First-principles data

Within PET-MAD-S 1.6 (machine-learned potential), CdZn3SeTe3 (Amm2) is found to have a bulk modulus of 46 GPa. rhombohedral Ga$_{3}$AlPSb$_{3}$ (R3m) was studied in DFT (PBEsol), where its bulk modulus equals 57 GPa. cubic Au$_{3}$TaS$_{4}$ (P-43m) was studied in DFT (r2SCAN), where its bulk modulus equals 37 GPa. Within rVV10, As2STeSe (P2/m) is found to have a bulk modulus of 39 GPa. Ba2Ag2SeTeCl2 (P4mm) was studied in PET-MAD-S 1.6+D3(BJ) (machine-learned potential), where its bulk modulus equals 38 GPa. orthorhombic Sc$_{2}$TiN$_{2}$ (Immm) was studied in DFT (PBEsol), where its bulk modulus equals 167 GPa. Within DFT (r2SCAN), monoclinic Ca$_{2}$SiSe$_{5}$ (Cm) is found to have a bulk modulus of 34 GPa. trigonal RbLiTeI$_{6}$ (P312) was studied in PBEsol+D3 (remark: doubtful: it relaxed to a cell whose proportions differ from the given one's by over 8%), where its bulk modulus equals 15 GPa. Within SevenNet-0 (machine-learned potential), monoclinic Ag$_{2}$ZnGeSe$_{2}$Te$_{2}$ (C2) is found to have a bulk modulus of 42 GPa. YSbSe (I4/mmm) was studied in SevenNet-0 (machine-learned potential), where its bulk modulus equals 61 GPa. Within PET-OMAD-S (machine-learned potential), trigonal Ta$_{2}$Zr$_{2}$CN (P3m1) is found to have a bulk modulus of 180 GPa. orthorhombic Cs$_{2}$Pb$_{2}$I$_{2}$Cl$_{3}$Br (Amm2) was studied in DFT (PBEsol), where its bulk modulus equals 19 GPa.